DFT results

## Ba2MgSe3 in Pnma
r2SCAN + spin-orbit coupling results
valence-band spin-splitting energy: 0.00 meV
valence-band spin-splitting strength αv: 0.00 eV Å
CB spin splitting: 0.00 meV
spin-splitting coefficient α for conduction electrons: 0.00 eV Å